DFT results

An O atom (bonded to 1 Ga and 2 Zn; 2.69 Å from the defect) at an O vacancy holding one H (charge -1; as H on metal; the missing O was bonded to 1 Ga and 3 Zn; nearest metals Ga at 1.7 Å, Zn at 1.9 Å, Zn at 2.1 Å, Zn at 2.3 Å and Ga at 3.5 Å) in amorphous Ga-Zn oxide (Ga:Zn = 1:2) was studied in HSE06 on r2SCAN geometries (remark: such values missed their lab check; a learned potential made the glass; metals trap two of the electrons, and in HSE06 such forms are almost never as stable as charge +1; the sign means little, as η is near 1), where its ¹⁷O C_Q equals 4.59 MHz.